Computed values

Formula  Symmetry  Case  Theory  Remark  net spin magnetization integrated over the cell [μ_B]  Highest spin magnetic moment among all atomic sites [μ_B]
trigonal ordered Ga0.5Al0.5N  #156  neutral point defect Ga_i, periodic cell with 36 atoms  AM05  doubtful  0.000  0.000